First-principles data

Q: What does DFT (r2SCAN) give for CaCuGe (P4/nmm, No. 129)?
A: The lowest ω_opt(Γ) (< 0 if imaginary) is 75.46 cm-1.

Task: estimate the MACE-MPA-0+D3(BJ) (machine-learned potential) result for AgHg2I5 (P1, No. 1).
Answer: cell volume per atom 39.0 Å^3/atom

Q: What does r2SCAN+rVV10 give for Ag2HgPbS2Se2 (Fmm2, No. 42)?
A: The cell volume per atom is 26.6 Å^3/atom.

Q: What does DFT (PBEsol) give for PtAu (P4/nmm, No. 129) (4 + 4 superlattice)?
A: The phonon contribution to the basal-plane electrical resistivity at room temperature is 9.480 micro-ohm cm, the phonon contribution to the c-axis resistivity at room temperature is 13.82 micro-ohm cm, the electron-phonon coupling parameter is 0.358 and the electron mean free path (EMFP) at room temperature is 11.21 nm.
Measurements on Au0.5Pt0.5 (alloy) find a resistivity of 43.5 μΩ cm (quenched single-phase solid solution, approximate maximum near 50% Au).

Q: What does DFT (PBEsol) give for BaSb2O6 (P4/mmm)?
A: The near-Fermi-level density of states (DOS, window half-width ≈ 0.2 eV) is 0.255 states/eV per atom.

Task: estimate the DFT (PBEsol) result for TaNbCo2Si2 (P-4m2, No. 115) (+0.75% biaxial strain in the (001) plane).
Answer: lowest ω_opt(Γ) (< 0 if imaginary) 147.8 cm-1

Q: What does DFT (r2SCAN) give for ZnMn2SnO6 (R3, No. 146)?
A: The lowest ω_opt(Γ) (< 0 if imaginary) is 124.5 cm-1.

Q: What does WC give for Mg6Al2N (Fm-3m, No. 225)?
A: The heat of formation is -0.23 eV/atom.